Simulation summary

compound & space group & system & functional & total spin-up minus spin-down population of the Hf atoms [electrons] & total spin-up minus spin-down population of the O atoms [electrons] & total spin-up minus spin-down population of the Sr atoms [electrons] & total spin-up minus spin-down population of the Ta atoms [electrons] \\
\hline
monoclinic hafnium dioxide & #14 & Sr$_{Hf}$–Ta$_{Hf}$ pair, 0 charge state, S = 1/2, symmetry close to C1 & r2SCAN on HSE06 geometries & -0.03 & 1.01 & 0.02 & 0.00 \\